Calculated properties

Formula, Symmetry, System, Functional, Remark, Result
BaNb5O8, P4/m, -, PBEsol+DMFT, -, maximum dynamically screened moment of a d shell in the paramagnetic state 0.076 μB; instantaneous d-shell moment (maximum over sites) 1.541 μB
MgIr2, P63/mmc, -, r2SCAN+SOC, -, density of states within about 0.4 eV of the Fermi energy 0.674 states/eV per atom
ordered In0.75Ga0.25Se0.75S0.25, "Pm, no. 6", -, r2SCAN+D3(BJ), -, heat of formation -0.68 eV/atom
Cu2HgGeSSe3, "Cm, no. 8", -, r2SCAN, -, lattice parameter along the a axis 8.090 Å; unit-cell edge length b 8.110 Å; c 6.766 Å; crystal density 6.209 g/cm³; nearest-neighbor distance averaged over all atoms 2.364 Å; mean separation ⟨d⟩ between mercury and its 4 closest neighbors 2.662 Å
perovskite CuSeO3, -, "Te_Se, with 25% tellurium", PBEsol+SOC, -, total spin magnetic moment of the cell 3.986 μB; highest spin moment of any atom 0.580 μB; highest atom-resolved orbital moment mL in absolute value 0.059 μB
Ca2ZrO4, Pbam, "P substituting for O (5-fold site), 1 in 16", BEEF-vdW, -, total spin magnetic moment of the cell 0.997 μB; highest spin moment of any atom 0.312 μB
V-Pt-Pd compound VPt2Pd6, "Fmmm, no. 69", "(100)-oriented surface, 5.8 Å thick layer", HSE06, doubtful: it includes the strain energy of another functional's geometry, surface formation energy 1.72 J m-2
SiAsS, "P-1, no. 2", -, r2SCAN+D3(BJ), -, average volume per atom 23.1 Å3/atom